Q: What does r2SCAN give for the (010) surface of Ti2ZnAl3 (space group Cmmm)?
A: The surface energy per unit area is 1.85 J/m^2.

Q: What does r2SCAN+rVV10 give for the (110) La(CN₂)F surface (space group Cmcm)?
A: The surface energy per unit area is 0.89 J/m^2.

Q: What does r2SCAN+U give for the (100) surface of Sr15PbCo8Nb8O48 (space group F-43m) (no spin)?
A: The surface energy per unit area is 1.34 J/m^2.

Q: What does r2SCAN+rVV10 give for the (021) surface of AgZnInTe3 (space group C2221)?
A: The surface energy per unit area is 0.46 J/m^2.

Q: What does r2SCAN give for the (001) La₁₂Ga₂₀O₄₇Se surface (space group P1)?
A: The surface energy per unit area is 1.17 J/m^2.

Task: estimate the r2SCAN result for a (103)-oriented surface of praseodymium cobalt germanide (PrCo₂Ge₂) (space group I4/mmm).
Answer: surface energy per unit area 1.22 J/m^2

Q: What does r2SCAN+rVV10 give for a (11-20)-oriented surface of YGa₂ intermetallic (space group P6/mmm)?
A: The surface energy per unit area is 1.57 J/m^2.

Task: estimate the r2SCAN result for the (11-1) Mg₂BN₂Cl surface (space group C2/c).
Answer: surface energy per unit area 0.70 J/m^2